Simulation summary

Within HSE06, Lu2Cu2SrPbS6 [Amm2] (-0.75% uniaxial strain along [100]) is found to have a longest distance from Sr to its first shell of neighbours of 3.085 Å and a mean transverse strain of 0.159 %.
tetragonal Ta₅Mn₄Ni [P4/mmm, No. 123] (+3% biaxial strain parallel to (001)) was studied in r2SCAN, where its energy relative to the unstrained cell equals 31.91 meV/atom and its mean in-plane stress, positive in tension equals 12.04 GPa.
Within PBEsol, Pb2AgCuS2F2 [P-4m2] is found to have a calculated smallest direct gap of 1.588 eV.
Within revTPSS, tetragonal TiSiO₄ [I4₁/a, No. 88] (remark: doubtful) is found to have a mean electron mass of 3.25 electron masses.